First-principles data

We ran r2SCAN+rVV10 on one triplet O2 molecule in boron-doped amorphous silica (4 B per 15 Si, Si30B8O72 supercell) (at one cell's bottleneck, in a ring of 8 Si and 8 O atoms, centred 1.98 Å from the nearest atom of the undisturbed glass, closest contact O to B 2.60 Å) (remark: the glass is a bond-switching model; the search can miss sites where the gas takes an electron or reacts) and found that its hopping distance for the barrier crossing is 6.4 angstrom, its maximum net host-atom displacement Δr_max for the jump is 0.3 angstrom, its E_TS − E(shallower site) for that single hop at coarser settings is 0.48 eV and its single-hop migration barrier from the deeper site (coarser settings) is 0.73 eV.
When one Ne atom in GeS2 glass (at the migration bottleneck of one glass model, centred 2.5 Å from the nearest atom before gas insertion, tightest contact 2.80 Å from guest Ne to host S) is calculated with r2SCAN+rVV10 (remark: a learned potential made the glass; the top is approximate, as no saddle converged), the hopping distance for the barrier crossing is 3.8 angstrom, the maximum net host-atom displacement Δr_max for the jump is 0.4 angstrom, the E_TS − E(shallower site) for that single hop at coarser settings is 0.14 eV and the single-hop migration barrier from the deeper site (coarser settings) is 0.36 eV.
We ran r2SCAN+rVV10 on one Ar atom in InGaZnO4 glass (at one cell's bottleneck, in a ring of 1 Ga, 2 In, 2 Zn and 5 O atoms, centred 1.79 Å from the nearest atom of the undisturbed glass, closest contact Ar to In 2.54 Å) (remark: a learned potential made the glass; bonds of the glass change; one of the path's saddles is unconfirmed, so the barrier may be too low; a lower path may be missing) and found that its hopping distance for the barrier crossing is 1.8 angstrom, its maximum net host-atom displacement Δr_max for the jump is 2.6 angstrom, its E_TS − E(shallower site) for that single hop at coarser settings is 0.73 eV and its single-hop migration barrier from the deeper site (coarser settings) is 1.60 eV.